First-principles data

Compound & Symmetry & Theory & Remark & E$_{form}$ [eV per atom] \\
\hline
LiIrSe2 & R-3m & PBEsol & - & -0.56 \\
BaSrMg & F$\bar{4}$3m, cubic & PET-MAD-S 1.6 (machine-learned potential) & - & 0.11 \\
Mo$_3$Ru$_2$Cu & P4/mmm, tetragonal & rev-vdW-DF2 & doubtful: it includes the strain energy of another functional's geometry & 0.14 \\
Ta$_3$Cr & Immm, orthorhombic & MACE-MPA-0 (machine-learned potential) & - & 0.02 \\
Ba$_3$SrTa$_2$O$_9$ & P$\bar{3}$m1, trigonal & PBEsol & - & -3.07 \\
SrMg$_5$ & F$\bar{4}$3m, cubic & HSE06 & doubtful: it includes the strain energy of another functional's geometry & 0.00 \\
HfPtS$_3$Se & Cm, monoclinic & r2SCAN & doubtful: it includes the strain energy of another functional's geometry & -1.02 \\
ordered Mg$_{0.2}$Cd$_{0.8}$S & R3m, rhombohedral & r2SCAN+rVV10 & - & -1.01 \\